{"formula": "W3Ni2N", "sg": "P4132", "xc": "hybrid DFT (HSE06)", "electronic density of states near the Fermi level (within about 0.4 eV) [states/eV per atom]": 0.393}
{"formula": "V3Mo5N8", "sg": "P-6m2", "case": "substitutional titanium on the vanadium site (site 1 of 2), Ti doping level: 11.1%", "xc": "DFT-PBEsol", "electronic density of states near the Fermi level (within about 0.4 eV) [states/eV per atom]": 0.466}
{"formula": "Ni6In2N", "sg": "P4/mmm", "case": "neutral missing nickel atom (12-fold site), cell size N_atoms = 36", "xc": "r2SCAN+rVV10", "electronic density of states near the Fermi level (within about 0.4 eV) [states/eV per atom]": 0.682}
{"formula": "HfZr2TaS8", "sg": "C2/m", "case": "substitutional selenium on the sulfur site (site 3 of 4), 1 out of 16", "xc": "SG4", "electronic density of states near the Fermi level (within about 0.4 eV) [states/eV per atom]": 0.290}